{"compound": "C₁₀H₁₅NO", "space_group": "No. 4", "method": "r2SCAN+rVV10", "electron effective mass [m_e]": 2.00}
{"compound": "BiMgVO5", "space_group": "P21/c", "method": "r2SCAN meta-GGA", "electron effective mass [m_e]": 4.80}